DFT results

At the DD-RSH-CAM level, an In dopant on a Mo site (In_Mo) in 2H-molybdenum disulfide (space group P6₃/mmc) shows a distance from the In atom to its nearest neighbour, S (charge 0) of 2.55 Å, a displacement of the In atom from the lattice site (charge 0) of 0.05 Å, a distance from the In atom to its nearest neighbour, S (charge -1) of 2.55 Å, a displacement of the In atom from the lattice site (charge -1) of 0.04 Å, a distance from the In atom to its nearest neighbour, S (charge -2) of 2.53 Å and a displacement of the In atom from the lattice site (charge -2) of 0.05 Å.

According to DFT (r2SCAN), N on B's site in BN (space group F-43m) (in its lowest form at each charge) (remark: not checked against measurements) has a lowest principal value of the elastic dipole (positive if it expands the crystal) (charge 0) of -5.2 eV, a middle principal value of the elastic dipole (positive if it expands the crystal) (charge 0) of -5.2 eV and a highest principal value of the elastic dipole (positive if it expands the crystal) (charge 0) of 24.8 eV.

According to HSE06 ΔSCF on r2SCAN geometries, the vacancy-Ga pair (v_O–Ga_Hf) in ordered Hf₀.₅Zr₀.₅O₂ (space group Pc) (polar orthorhombic phase, Hf and Zr in alternate (001) planes, charge -1, on the O site with 2 Hf at 2.04 to 2.14 Å and 1 Zr at 2.17 Å, atom: O with 1 Ga at 2.14 Å, 2 Zr at 2.17 to 2.22 Å and 1 Hf at 2.23 Å, 2.1 Å from the defect) (remark: such values missed their lab check) has a core-level O 1s binding-energy shift (relative to the same site in the perfect crystal) of -0.55 eV and a core-level O 1s binding-energy shift (relative to the mean over O's sites in the perfect crystal) of -0.32 eV.

At the r2SCAN on HSE06 geometries level, B on Si's site next to interstitial H in alpha-quartz SiO2 (space group P3221) (charge +1, spin 1/2, about C1 symmetry, nucleus: O with 1 B at 1.41 Å and 1 Si at 1.65 Å, 2.24 Å from the atom with the most spin) (remark: HSE06, which gave the structure, may spread the hole too far) shows a quadrupole coupling eQVzz/h of ¹⁷O of 6.78 MHz and a net spin on the atom (in its Voronoi cell) of 0.295 electrons.